Calculated properties

wurtzite AlN (P63mc), Ge on Al's site next to a vacancy of N, charge +1, spin 1/2, about Cs symmetry, nucleus: N with 4 Al at 1.86 to 1.90 Å, 4.77 Å from the atom with the most spin, mean of 2 alike / PBEsol on HSE06 geometries / isotropic ¹⁴N hyperfine coupling a 12.4 MHz / axial ¹⁴N hyperfine coupling b (A∥ = a + 2b) 2.03 MHz / quadrupole coupling eQVzz/h of ¹⁴N 0.15 MHz / net spin on the atom (in its Voronoi cell) 0.044 electrons